Calculated properties

Crystal  Symmetry  Functional  Volume per atom [Å^3/atom]
lithium cadmium aluminum sulfide (LiCdAlS3)  Cm, no. 8  HSE06  21